DFT results

Mn4CuAl5 (P4/mmm), (110) surface, 5.8 Å film
functional: hybrid DFT (HSE06)
mean density of states in a window of roughly ±0.2 eV centred on E_F: 0.316 states/eV per atom
spin polarization near the Fermi level: -33.28 %
largest local spin magnetic moment μ_spin: 3.870 Bohr magnetons

LaAg2Zn2(1 0 0) surface (I4/mmm, tetragonal), film 4.3 angstroms in thickness
functional: HSE12s
mean density of states in a window of roughly ±0.2 eV centred on E_F: 0.763 states/eV per atom

TiNiCuAl, (110) film, about 8 Å thick, with Pt for the outermost Al
functional: DFT (r2SCAN)
mean density of states in a window of roughly ±0.2 eV centred on E_F: 0.777 states/eV per atom

CoPt (I41/amd), (110) surface, 9.2 Å film
functional: MS-PBEl
mean density of states in a window of roughly ±0.2 eV centred on E_F: 0.800 states/eV per atom
spin polarization near the Fermi level: -51.26 %
largest local spin magnetic moment μ_spin: 2.169 Bohr magnetons

Y5RhPd4(1 1 0) surface (P4/mmm, tetragonal), film 4.9 angstroms in thickness
functional: DFT-PBEsol
remark: doubtful
mean density of states in a window of roughly ±0.2 eV centred on E_F: 0.704 states/eV per atom

MnPt3(0001) surface (P63/mmc, hexagonal), film 11.2 angstroms in thickness
functional: GAM
mean density of states in a window of roughly ±0.2 eV centred on E_F: 0.960 states/eV per atom
largest local spin magnetic moment μ_spin: 4.187 Bohr magnetons

Ti2Co3Ge(10-10) surface (P63/mmc, hexagonal), film 8.3 angstroms in thickness
functional: DFT (LDA)
mean density of states in a window of roughly ±0.2 eV centred on E_F: 1.235 states/eV per atom

Nb6VPd (I4/mmm)
functional: DFT (r2SCAN)
mean density of states in a window of roughly ±0.2 eV centred on E_F: 0.904 states/eV per atom